Computed values

| Crystal | Space group | Functional | Result |
|---|---|---|---|
| monoclinic InPaO<sub>4</sub> | P2/c | DFT (r2SCAN) | ion-clamped dielectric constant (r²SCAN) 5.18 |
| orthorhombic ScTi<sub>2</sub>B<sub>2</sub>O | Cmmm | DFT (PBE) | crystallographic density D<sub>x</sub> 4.54 g/cm3; energy above the convex hull of competing phases -2 meV per atom; cohesive energy 6.60 eV atom⁻¹; N(E<sub>F</sub>) 0.25 per eV per atom |
| orthorhombic CaFe<sub>4</sub>As<sub>2</sub> | Cmmm | DFT (r2SCAN) | V/N 16.7 Å^3/atom |
| triclinic Cr<sub>3</sub>O<sub>8</sub> | P-1 | r²SCAN+U | maximum local moment m<sub>max</sub> 1.62 Bohr magnetons; magnetization 0.00 T; energy by which FM order is favored over the best competing order -6 meV per magnetic atom |
| CdNiF6 | R-3 | DFT (r2SCAN) | V/N 12.2 Å^3/atom |
| tetragonal V<sub>5</sub>B<sub>2</sub>Sb | I4/mcm | DFT (r2SCAN) | crystallographic density D<sub>x</sub> 6.72 g/cm3; energy above the convex hull of competing phases 90 meV per atom; cohesive energy 5.29 eV atom⁻¹; N(E<sub>F</sub>) 0.48 per eV per atom |
| monoclinic Rb<sub>2</sub>K<sub>4</sub>O<sub>3</sub> | C2/m | DFT (r2SCAN) | calculated bandgap energy 2.07 eV |
| cubic Sr<sub>2</sub>NiRhO<sub>6</sub> | Fm-3m | DFT (r2SCAN) | maximum local moment m<sub>max</sub> 1.74 Bohr magnetons; magnetization 0.49 T |